Q: What does r2SCAN+U give for Sc$_2$VO$_5$ (space group No. 5)?
A: The K/G is 2.34, the longitudinal sound velocity v$_L$ is 8.32 km s⁻¹, the v$_t$ is 4.34 km s⁻¹, the average speed of sound is 4.86 km s⁻¹, the characteristic Debye temperature Θ is 650 K and the κ$_L$,min is 1.9 W m⁻¹ K⁻¹.

Task: estimate the r2SCAN+rVV10 result for BaSr$_3$Pt$_2$ (space group No. 12) (remark: metallic, and in good metals electrons carry most of the heat).
Answer: K/G 2.23, longitudinal sound velocity v$_L$ 2.38 km s⁻¹, v$_t$ 1.26 km s⁻¹, average speed of sound 1.41 km s⁻¹, characteristic Debye temperature Θ 123 K and κ$_L$,min 0.24 W m⁻¹ K⁻¹

Q: What does r²SCAN give for YScMgCo (space group No. 99) (remark: metallic, and in good metals electrons carry most of the heat)?
A: The K/G is 1.54, the longitudinal sound velocity v$_L$ is 5.12 km s⁻¹, the v$_t$ is 3.02 km s⁻¹, the average speed of sound is 3.35 km s⁻¹, the characteristic Debye temperature Θ is 357 K and the κ$_L$,min is 0.80 W m⁻¹ K⁻¹.

Task: estimate the r²SCAN result for β-CeZnPO.
Answer: K/G 1.73, longitudinal sound velocity v$_L$ 5.42 km s⁻¹, v$_t$ 3.10 km s⁻¹, average speed of sound 3.44 km s⁻¹, characteristic Debye temperature Θ 391 K and κ$_L$,min 0.94 W m⁻¹ K⁻¹

Q: What does r²SCAN give for MgPd$_6$Sn (space group No. 123) (remark: metallic, and in good metals electrons carry most of the heat)?
A: The K/G is 3.67, the longitudinal sound velocity v$_L$ is 4.51 km s⁻¹, the v$_t$ is 2.02 km s⁻¹, the average speed of sound is 2.28 km s⁻¹, the characteristic Debye temperature Θ is 271 K and the κ$_L$,min is 0.76 W m⁻¹ K⁻¹.

Task: estimate the r²SCAN result for NiCo2Te4 (space group C2/m) (remark: metallic, and in good metals electrons carry most of the heat).
Answer: K/G 1.70, longitudinal sound velocity v$_L$ 3.98 km s⁻¹, v$_t$ 2.29 km s⁻¹, average speed of sound 2.54 km s⁻¹, characteristic Debye temperature Θ 278 K and κ$_L$,min 0.64 W m⁻¹ K⁻¹

Task: estimate the r²SCAN result for LiPr$_2$(CN$_2$)$_2$F$_3$ (space group No. 15).
Answer: K/G 2.45, longitudinal sound velocity v$_L$ 5.77 km s⁻¹, v$_t$ 2.97 km s⁻¹, average speed of sound 3.32 km s⁻¹, characteristic Debye temperature Θ 428 K and κ$_L$,min 1.2 W m⁻¹ K⁻¹

Task: estimate the r2SCAN+rVV10 result for NbSiSe (space group No. 129) (remark: metallic, and in good metals electrons carry most of the heat).
Answer: K/G 1.57, longitudinal sound velocity v$_L$ 4.54 km s⁻¹, v$_t$ 2.67 km s⁻¹, average speed of sound 2.95 km s⁻¹, characteristic Debye temperature Θ 333 K and κ$_L$,min 0.79 W m⁻¹ K⁻¹